PET-OMat-S (machine-learned potential) predicts that Ir₇Ti [Fm3̄m] has a V/N of 15 A^3/atom. SOGGA predicts that AsC₂GaTa₄ [P6̄m2] has a V/N of 14 A^3/atom. Hartree-Fock gives MnRb₂S₄Sn [I4̄2m] a V/N of 31 A^3/atom. r²SCAN predicts that half-Heusler PdSbY [F4̄3m] has a V/N of 24 A^3/atom. MACE-MPA-0 (machine-learned potential) predicts that Co₆Ga₃Nb₂Ti [Immm] has a V/N of 13 A^3/atom. MS-B86bl gives NPdSr₂Zn [P4/mmm] a V/N of 22 A^3/atom. r²SCAN gives C₂PSiV₄ [P6̄m2] a V/N of 11 A^3/atom. HSEsol gives GaIr₂Zn [Fm3̄m] a V/N of 13 A^3/atom. PET-OMat-S (machine-learned potential) gives Ta5Fe [P4/mmm] (-2.4% biaxial strain in the (100) plane) a V/N of 17 A^3/atom. PET-MAD-S 1.6 (machine-learned potential) gives Cs₆SSeTe₂ [P3] a V/N of 47 A^3/atom. GGA-PBEsol predicts that Al₂Co₃Ge₂ [Immm] ((100) biaxial strain, ε = +0.5%) has a V/N of 13 A^3/atom. r²SCAN predicts that BaMnO₆W [P312] has a V/N of 14 A^3/atom.